the CsCl-type RuAl(110) / 12.7 N atoms per nm² / CsCl-type RuAl(110) junction, listed from the bottom up, close-packed rows parallel; LDA + Landauer transport (remark: the same calculation in r2SCAN missed its lab check on sharp joins of pure metals; an idealized interface; its magnetic state is unsure; a lower structure may exist); specific resistance (resistance × area) 2.85 fΩ m²; average probability of electron reflection 79.6 %; G/A (Landauer) 0.2791 ×10¹⁵ S/m²